Relaxed structures from a DFT study of W on Hf's site next to interstitial H in HfZrO4 (Pc); polar orthorhombic phase, Hf and Zr in alternate (001) planes

They can include metastable forms, forms that only their symmetry keeps from distorting, and reference structures, such as a clean host or a free molecule. Many lattices were held, and may come from another functional. Learned potentials proposed many of the starting structures, and made any amorphous part.

A supercell with the defect (1 H, 15 Hf, 64 O, 1 W and 16 Zr atoms, charge -2, net moment 1 μB), relaxed in r2SCAN:
97
Lattice="10.5309 0 -0.0159 -0.0154 5.0511 10.1562 5.2654 -10.1022 -0.008" pbc="T T T"
Hf 5.45 -8.918 -0.006
Hf 8.091 -6.222 -0.01
Hf 13.35 -6.229 -0.018
Hf 10.722 -3.9 -0.008
Hf 2.812 -1.18 0.011
Hf 8.1 -1.181 -0.004
O 4.068 -4.875 1.246
O 4.055 0.198 1.214
O 9.32 0.178 1.237
O 6.68 -5.257 1.273
O 11.977 -5.235 1.256
O 9.333 -4.882 1.254
O 1.419 -0.191 1.274
O 6.665 -0.23 1.251
O 11.204 -7.932 1.675
O 5.914 -7.937 1.823
O 8.567 -7.216 1.79
O 13.855 -7.233 1.77
O 11.2 -2.889 1.803
O 3.298 -2.188 1.801
O 8.569 -2.15 1.843
O 5.913 -2.912 1.853
Zr 5.079 -6.231 2.55
Zr 7.715 -3.871 2.52
Zr 13.002 -3.868 2.54
Zr 10.364 -1.183 2.53
Zr 2.469 1.188 2.55
Zr 7.686 1.163 2.471
Zr 10.379 -6.307 2.568
Zr 5.082 -1.154 2.58
O 3.665 0.005 3.666
O 6.473 -5.248 3.821
O 11.706 -5.213 3.839
O 3.812 -4.887 3.829
O 9.095 -4.872 3.804
O 1.128 -0.164 3.834
O 9.062 0.21 3.788
O 6.415 -0.096 3.861
O 12.394 -7.796 4.089
O 9.769 -7.348 4.262
O 12.414 -2.826 4.331
O 7.138 -7.905 4.368
O 15.023 -7.233 4.412
O 7.158 -2.842 4.351
O 4.527 -2.225 4.382
O 9.78 -2.172 4.361
Hf 8.034 -1.138 5.043
Hf 13.26 -6.267 5.136
Hf 8.104 -6.248 5.053
Hf 5.432 -3.889 5.076
Hf 10.692 -3.848 5.076
Hf 2.798 -1.149 5.063
Hf 10.668 1.183 5.064
W 5.81 1.45 5.433
H 11.29 -7.003 5.817
O 4.103 0.238 6.248
O 6.707 -5.24 6.33
O 9.341 -4.883 6.307
O 14.607 -4.851 6.331
O 11.954 -0.166 6.323
O 9.303 0.193 6.309
O 11.997 -5.101 6.36
O 6.672 -0.229 6.376
O 5.944 -2.887 6.902
O 11.219 -2.838 6.883
O 8.571 -2.166 6.856
O 3.325 -2.12 6.901
O 11.186 2.158 6.901
O 3.294 2.907 6.909
O 8.522 2.984 7.021
O 5.711 1.84 7.498
Zr 10.373 -6.281 7.624
Zr 15.648 -6.221 7.609
Zr 7.739 -3.861 7.598
Zr 13.042 -3.826 7.619
Zr 10.355 -1.16 7.592
Zr 5.1 -1.131 7.581
Zr 2.492 1.177 7.593
Zr 7.706 1.205 7.64
O 9.132 -4.899 8.835
O 11.782 -5.283 8.877
O 6.493 -5.242 8.893
O 14.407 -4.85 8.885
O 6.524 -0.271 8.936
O 11.767 -0.211 8.88
O 3.85 0.18 8.88
O 9.156 0.182 8.885
O 12.441 -2.879 9.428
O 4.533 -2.196 9.426
O 9.782 -2.224 9.38
O 1.916 2.175 9.437
O 7.192 -2.899 9.463
O 4.544 2.906 9.537
O 9.831 2.869 9.47
O 7.233 2.133 9.593
Hf 10.684 -3.91 10.092
Hf 5.448 1.175 10.129

A supercell with the defect (1 H, 15 Hf, 64 O, 1 W and 16 Zr atoms, charge -2, net moment 1 μB), relaxed in HSE06:
97
Lattice="10.5309 0 -0.0159 -0.0154 5.0511 10.1562 5.2654 -10.1022 -0.008" pbc="T T T"
Hf 5.448 -8.912 0.002
Hf 8.087 -6.223 -0.003
Hf 13.352 -6.234 -0.009
Hf 10.72 -3.896 0
Hf 2.813 -1.188 0.021
Hf 8.098 -1.184 0.006
O 4.069 0.184 1.219
O 9.331 0.168 1.245
O 6.697 -5.243 1.281
O 11.991 -5.221 1.257
O 4.083 -4.89 1.252
O 9.345 -4.895 1.258
O 1.428 -0.18 1.279
O 6.678 -0.216 1.258
O 11.217 -7.918 1.673
O 5.926 -7.919 1.808
O 8.58 -7.237 1.778
O 13.866 -7.248 1.759
O 5.925 -2.897 1.842
O 11.21 -2.872 1.789
O 3.31 -2.206 1.791
O 8.581 -2.166 1.829
Zr 7.714 -3.867 2.532
Zr 12.996 -3.866 2.549
Zr 10.36 -1.185 2.539
Zr 7.687 1.166 2.485
Zr 10.371 -6.31 2.578
Zr 5.079 -6.233 2.561
Zr 5.08 -1.158 2.591
Zr 2.461 1.189 2.556
O 3.642 -0.016 3.658
O 6.455 -5.233 3.823
O 11.69 -5.201 3.835
O 3.795 -4.899 3.829
O 9.077 -4.884 3.805
O 1.109 -0.148 3.834
O 9.046 0.193 3.79
O 6.401 -0.088 3.862
O 12.397 -7.794 4.094
O 9.768 -7.344 4.259
O 7.15 -2.83 4.337
O 12.406 -2.816 4.315
O 9.772 -2.185 4.346
O 7.134 -7.894 4.351
O 15.02 -7.243 4.393
O 4.521 -2.236 4.369
Hf 8.106 -6.254 5.064
Hf 13.262 -6.272 5.14
Hf 5.433 -3.884 5.088
Hf 10.694 -3.845 5.087
Hf 2.8 -1.155 5.074
Hf 8.034 -1.145 5.052
Hf 10.67 1.19 5.075
W 5.815 1.45 5.435
H 11.29 -6.995 5.813
O 6.721 -5.227 6.338
O 9.356 -4.894 6.313
O 14.623 -4.863 6.338
O 11.967 -0.153 6.328
O 4.114 0.222 6.257
O 9.315 0.183 6.313
O 12.014 -5.091 6.36
O 6.682 -0.219 6.383
O 8.583 -2.182 6.845
O 5.958 -2.872 6.891
O 11.232 -2.821 6.869
O 3.34 -2.139 6.89
O 0.669 2.176 6.903
O 3.303 2.895 6.903
O 8.537 2.966 7.002
O 5.718 1.852 7.488
Zr 10.367 -6.284 7.632
Zr 15.647 -6.223 7.621
Zr 7.737 -3.858 7.609
Zr 13.041 -3.825 7.627
Zr 10.352 -1.162 7.602
Zr 5.101 -1.133 7.587
Zr 2.492 1.178 7.603
Zr 7.697 1.21 7.641
O 9.118 -4.909 8.84
O 11.765 -5.27 8.879
O 6.478 -5.23 8.896
O 14.392 -4.861 8.888
O 6.511 -0.26 8.942
O 11.752 -0.199 8.88
O 3.839 0.17 8.881
O 9.14 0.173 8.884
O 7.182 -2.889 9.449
O 12.432 -2.867 9.414
O 4.524 -2.208 9.41
O 9.774 -2.232 9.367
O 1.908 2.185 9.421
O 4.534 2.896 9.524
O 9.823 2.861 9.457
O 7.225 2.145 9.576
Hf 10.682 -3.904 10.104
Hf 5.45 1.182 10.141

A supercell with the defect (1 H, 15 Hf, 64 O, 1 W and 16 Zr atoms, charge -2, net moment 1 μB), relaxed in PBEsol:
97
Lattice="10.5309 0 -0.0159 -0.0154 5.0511 10.1562 5.2654 -10.1022 -0.008" pbc="T T T"
Hf 5.45 -8.916 -0.008
Hf 8.092 -6.222 -0.009
Hf 13.352 -6.23 -0.02
Hf 10.722 -3.901 -0.007
Hf 2.813 -1.182 0.008
Hf 8.102 -1.181 -0.008
O 4.053 0.195 1.22
O 9.319 0.176 1.242
O 6.678 -5.258 1.281
O 11.975 -5.238 1.264
O 4.065 -4.878 1.253
O 9.332 -4.885 1.263
O 1.417 -0.193 1.28
O 6.661 -0.237 1.26
O 11.206 -7.932 1.675
O 5.915 -7.934 1.82
O 8.57 -7.221 1.792
O 13.858 -7.238 1.768
O 11.203 -2.889 1.802
O 3.303 -2.195 1.798
O 8.573 -2.158 1.836
O 5.914 -2.91 1.851
Zr 7.709 -3.871 2.522
Zr 13.001 -3.874 2.54
Zr 10.36 -1.185 2.528
Zr 2.462 1.184 2.545
Zr 7.683 1.16 2.463
Zr 10.375 -6.306 2.566
Zr 5.074 -6.231 2.552
Zr 5.075 -1.154 2.582
O 3.659 0.004 3.665
O 6.472 -5.248 3.826
O 11.707 -5.222 3.844
O 3.812 -4.887 3.833
O 9.094 -4.877 3.807
O 1.125 -0.168 3.837
O 9.059 0.208 3.787
O 6.4 -0.082 3.872
O 12.399 -7.813 4.089
O 9.784 -7.352 4.272
O 7.155 -2.838 4.341
O 12.414 -2.832 4.326
O 7.142 -7.909 4.361
O 15.022 -7.232 4.405
O 4.524 -2.222 4.377
O 9.778 -2.173 4.355
Hf 8.035 -1.134 5.043
Hf 8.105 -6.251 5.055
Hf 13.257 -6.28 5.145
Hf 5.431 -3.889 5.075
Hf 10.692 -3.852 5.074
Hf 2.793 -1.151 5.062
Hf 10.669 1.183 5.063
W 5.821 1.449 5.424
H 11.313 -6.989 5.803
O 4.108 0.25 6.246
O 6.705 -5.237 6.336
O 9.335 -4.879 6.313
O 14.603 -4.849 6.338
O 11.955 -0.164 6.331
O 9.307 0.191 6.316
O 11.989 -5.106 6.371
O 6.672 -0.22 6.38
O 5.948 -2.878 6.897
O 11.225 -2.835 6.878
O 8.574 -2.166 6.853
O 3.329 -2.118 6.899
O 0.66 2.164 6.912
O 3.294 2.906 6.909
O 8.529 2.983 7.027
O 5.722 1.853 7.474
Zr 10.369 -6.278 7.62
Zr 15.647 -6.217 7.608
Zr 7.735 -3.859 7.596
Zr 13.04 -3.826 7.618
Zr 10.354 -1.16 7.592
Zr 5.095 -1.121 7.577
Zr 2.487 1.179 7.594
Zr 7.707 1.205 7.644
O 9.129 -4.899 8.838
O 11.782 -5.282 8.882
O 6.491 -5.241 8.896
O 14.406 -4.848 8.888
O 6.521 -0.267 8.938
O 11.765 -0.212 8.884
O 3.85 0.183 8.881
O 9.155 0.182 8.89
O 12.441 -2.881 9.425
O 4.533 -2.192 9.418
O 9.782 -2.224 9.375
O 1.914 2.172 9.432
O 7.192 -2.9 9.458
O 4.544 2.902 9.525
O 9.832 2.87 9.464
O 7.228 2.132 9.584
Hf 10.683 -3.913 10.091
Hf 5.449 1.174 10.133

A supercell with the defect (1 H, 15 Hf, 64 O, 1 W and 16 Zr atoms, charge -2, net moment 1 μB), relaxed in RPBE:
97
Lattice="10.5309 0 -0.0159 -0.0154 5.0511 10.1562 5.2654 -10.1022 -0.008" pbc="T T T"
Hf 10.723 -3.901 -0.017
Hf 2.812 -1.18 -0.001
O 4.05 -4.863 1.246
O 6.647 -0.248 1.247
O 4.037 0.213 1.213
O 9.305 0.188 1.232
O 6.661 -5.272 1.268
O 11.96 -5.25 1.258
O 9.318 -4.87 1.253
O 1.406 -0.205 1.269
O 11.195 -7.94 1.683
O 5.904 -7.951 1.845
O 8.555 -7.204 1.809
O 13.848 -7.226 1.785
O 11.189 -2.902 1.824
O 3.288 -2.178 1.82
O 5.901 -2.926 1.877
O 8.556 -2.139 1.863
Zr 5.075 -6.229 2.543
Zr 7.712 -3.876 2.508
Zr 13 -3.875 2.534
Zr 10.361 -1.18 2.517
Zr 2.47 1.181 2.539
Zr 7.681 1.157 2.454
Zr 10.378 -6.3 2.554
Zr 5.079 -1.151 2.569
O 3.691 0.036 3.672
O 6.489 -5.269 3.812
O 11.718 -5.233 3.835
O 3.825 -4.875 3.823
O 9.11 -4.86 3.796
O 1.144 -0.184 3.824
O 9.075 0.227 3.777
O 6.42 -0.106 3.854
O 12.406 -7.822 4.093
O 9.783 -7.349 4.265
O 12.434 -2.849 4.347
O 15.037 -7.213 4.43
O 7.176 -2.864 4.364
O 4.544 -2.203 4.395
O 9.797 -2.15 4.373
O 1.89 2.173 4.392
Hf 8.107 -6.251 5.043
Hf 8.032 -1.133 5.028
Hf 13.253 -6.28 5.141
Hf 5.43 -3.895 5.061
Hf 10.69 -3.849 5.065
Hf 2.8 -1.143 5.05
Hf 10.668 1.179 5.053
W 5.805 1.454 5.431
H 11.297 -6.996 5.817
O 4.092 0.261 6.242
O 6.689 -5.254 6.324
O 9.321 -4.87 6.303
O 14.587 -4.838 6.328
O 11.939 -0.178 6.319
O 9.287 0.207 6.306
O 11.973 -5.113 6.366
O 6.66 -0.234 6.369
O 5.93 -2.897 6.918
O 11.208 -2.85 6.903
O 8.559 -2.154 6.87
O 3.311 -2.103 6.918
O 11.173 2.146 6.922
O 3.281 2.918 6.929
O 8.509 2.995 7.051
O 5.707 1.842 7.503
Zr 10.375 -6.276 7.61
Zr 15.647 -6.214 7.597
Zr 7.734 -3.864 7.581
Zr 13.039 -3.827 7.608
Zr 10.351 -1.156 7.58
Zr 5.095 -1.128 7.572
Zr 2.487 1.173 7.582
Zr 7.705 1.201 7.635
O 9.141 -4.886 8.823
O 6.503 -5.257 8.882
O 11.795 -5.298 8.869
O 14.419 -4.834 8.875
O 6.531 -0.285 8.922
O 11.775 -0.227 8.872
O 3.855 0.192 8.874
O 9.167 0.196 8.876
O 12.46 -2.902 9.442
O 4.551 -2.175 9.438
O 9.799 -2.205 9.391
O 7.21 -2.919 9.473
O 1.935 2.152 9.452
O 9.851 2.89 9.485
O 7.251 2.107 9.611
O 4.567 2.927 9.554
Hf 5.437 -3.867 10.142
Hf 10.683 -3.914 10.08
Hf 8.077 -1.172 10.138
Hf 13.333 -1.179 10.131
Hf 5.445 1.171 10.124
Hf 8.086 3.87 10.139
